r²SCAN run on Ba2GeS3F2 (Pnma), at 600 K finished: frequency below which heat is carried (50%) = 40 cm-1, frequency below which heat is carried (90%) = 108 cm-1
r²SCAN run on SnSiO₃ (P2/c) finished: mean on site force constant (Sn) = 155 N/m, mean on site force constant (Si) = 721 N/m, mean on site force constant (O) = 306 N/m
r²SCAN + SOC run on Ge₃As₂Se₆ (R3̄m), negative charge carriers (e⁻) (remark: The undoped crystal's own electrons and holes change the coefficient by 10 μV/K or more up to 10¹⁹ per cm³ at 600 K and up to 10²⁰ at 900 K, and the second set's often at heavier doping and lower temperature too. Those values, of which some even have their sign reversed, hang on the gap, and on giving electrons and holes the same relaxation time. r2SCAN usually makes a gap too narrow. HSE06 gives these bands a gap of 0.54 eV) finished: Seebeck coefficient at 300 K (doping 1e+18 per cm³) = -509 μV/K, Seebeck coefficient at 300 K (doping 1e+19 per cm³) = -314 μV/K, Seebeck coefficient at 300 K (doping 1e+20 per cm³) = -120 μV/K, Seebeck coefficient at 300 K (doping 1e+21 per cm³) = -51 μV/K
r²SCAN run on PtAlCrO₆ (P4₂nm) (remark: without LO-TO splitting) finished: top optical phonon = 777 cm⁻¹
r²SCAN+rVV10 and r²SCAN run on HfSnTe₄ (Cmc2₁) finished: elastic constant (C11) = 83.8 GPa, elastic constant (C12) = 14.5 GPa, elastic constant (C13) = 14.0 GPa, elastic constant (C22) = 28.0 GPa, elastic constant (C23) = 13.3 GPa, elastic constant (C33) = 63.9 GPa
r²SCAN run on K₃NbO(HF₂)F₅ (C2/c) finished: mean electronic permittivity = 2.07
r²SCAN run on KBiO2 (C2/c) finished: energy of formation = -1.5 eV per atom
r²SCAN+U run on Ba₃Zr₂MoO₉ (C2/m) finished: rms displacement at 298 K (Ba, a) = 0.081 Å, rms displacement at 298 K (Ba, b) = 0.081 Å, rms displacement at 298 K (Ba, c) = 0.081 Å, rms displacement at 298 K (Zr, a) = 0.054 Å, rms displacement at 298 K (Zr, b) = 0.055 Å, rms displacement at 298 K (Zr, c) = 0.055 Å